Simulation summary

crystal & system & method & remark & absolute vacuum-level difference between the two surfaces [eV] \\
\hline
unsupported 8-cation-layer Hf$_{0.5}$Zr$_{0.5}$O$_2$ (112) slab cleaved from the tetragonal P42/nmc phase & indexed with a = 3.6 Å, b = 3.6 Å, c = 5.2 Å, alternating Hf/Zr layers, coverage of 1 HCl per 37 Å² surface cell on each side & PBEsol on r2SCAN+rVV10 geometries & not checked against measurements; it may have no barrier to the lower form; sensitive to the arrangement of H; only metastable & 0.13 \\
isolated slab of 6 cation layers cut parallel to the (100) plane of β-Ga$_2$O$_3$ (space group C2/m) & indexed with a = 12.2 Å, b = 3.0 Å, c = 5.8 Å, (2×1) slab, each surface with 5 adsorbed H$_2$O per 35 Å² & r2SCAN on r2SCAN+rVV10 geometries & not checked against measurements; some molecules are loosely bound and turn easily; sensitive to the arrangement of H & 0.06 \\